DFT results

monoclinic ZrO2 [No. 14], complex of magnesium at the zirconium position and silicon at the zirconium position, charge -1, spin 1/2, about C1 symmetry, nucleus: Zr with 7 O at 2.04 to 2.30 Å, 2.15 Å from the atom with the most spin by HSE (remark: this charge is never the stable one) => quadrupole coupling eQVzz/h of ⁹¹Zr -16.1 MHz, field-gradient asymmetry η 0.55, net spin on the atom (in its Voronoi cell) -0.010 electrons, net s spin on the atom (in its PAW sphere) -0.002 electrons, net d spin on the atom (in its PAW sphere) -0.009 electrons
ordered Hf0.5Zr0.5O2 [No. 7], complex of tungsten at the hafnium position and yttrium at the hafnium position, polar orthorhombic phase, Hf and Zr in alternate (001) planes, charge -1, spin 1, about C1 symmetry, nucleus: Zr with 7 O at 2.04 to 2.31 Å, 3.43 Å from the atom with the most spin by PBEsol on HSE06 geometries (remark: not checked against measurements) => quadrupole coupling eQVzz/h of ⁹¹Zr -19.2 MHz